{"compound": "ScNiBi", "space_group": "F4̄3m", "system": "fixed ScNiSb cell", "method": "PBEsol", "net spin moment [μB per atom]": 0.00}